Simulation summary

## hexagonal silicon carbide in No. 186, Ni in an interstitial site at the Si core of the sessile vacancy-type Frank partial, 4H polytype, b = 1/4[0001], u = ⟨11-20⟩, stacking-fault plane (0001), lowest-energy core model found, linear defect density 1 per 12.3 Å
HSE06 on r²SCAN geometries results
remark: the same calculation in r2SCAN missed its lab check in Si; the clean core has a lower form, which was corrected for; the core shifts or is rebuilt, so it depends on the defects' spacing
defect–dislocation binding energy at EF = EV + 0.59 eV, positive for attraction: 3.84 eV
defect–dislocation binding energy at EF = EV + 2.27 eV, positive for attraction: 2.35 eV